First-principles data

DFT-PBEsol gives Ti₂HfGeO₈ in C222 an a-axis lattice constant of 5.363 Å, a lattice parameter b of 9.825 Å and a unit cell dimension c of 5.374 Å.